{"formula": "ordered Mg₀.₂₅Cd₀.₇₅O", "sg": "Pm3̄m", "xc": "HSE06", "remark": "doubtful: it includes the strain energy of another functional's geometry", "energy of mixing from CdO and MgO in the Fm-3m structure [meV/atom]": 101.3}